Calculated properties

Crystal	System	Functional	Remark	Result
clean Si-Co-Si trilayer-terminated CoSi2(111)	N atom (bonded to N and C, and to Si of the surface) of intact adsorbed benzotriazole, adsorbed at a surface density of 0.91 × 10¹⁴ per cm²	PBEsol ΔSCF on r²SCAN+rVV10 geometries	not checked against measurements	core-level N 1s binding-energy shift (relative to N bonded to N and C in gaseous benzotriazole, after adding the adsorbate-free surface's work function) 0.07 eV
TiN(111) slab capped by a complete layer of NH in place of the next N plane	N atom (in C6H18N3Zr; bonded to 2 C and Zr; accepting an H bond from N; one of 3 alike) of the adsorbed product of the step N-H* + Zr(NMe2)4 → N-Zr(NMe2)3* + HNMe2, adsorbed at a surface density of 1.08 × 10¹⁴ per cm²	RPBE ΔSCF on r²SCAN+rVV10 geometries	not checked against measurements; an idealized termination; the product may have lower forms; the hole is probably overscreened in this small cell	N 1s XPS chemical shift vs. N bonded to 2 C and Zr in gas-phase Zr[N(CH3)2]4 (adsorbate-free surface work function added) -2.42 eV
amorphous Al2O3 layer between (001)-oriented TaN electrodes with an additional 4.8 oxygen atoms per square nanometre	N atom (bonded to 6 Ta at 2.17 to 2.29 Å; bonded to the added Ta; in the electrode's outer plane) at Ta on Al's site (2.4 Å into the amorphous Al2O3 from the electrode's outer plane) in a stack	PBEsol ΔSCF on r²SCAN geometries	atoms' shifts narrowly missed their lab check; one small model of the interface; the stack has a lower, rebuilt form	N 1s binding energy shift with respect to the same atom without the defect -0.11 eV; initial-state contribution to the N 1s core-level shift relative to the same atom without the defect -0.09 eV; core-hole screening contribution to the N 1s shift with respect to the same atom in the absence of the defect -0.02 eV
c-BN	S_N–V_B, charge -2, atom: N with 3 B at 1.47 Å, 1.7 Å from the defect	PBEsol ΔSCF on r²SCAN geometries	such values missed their lab check	ΔE_B(N 1s) relative to the perfect crystal -3.49 eV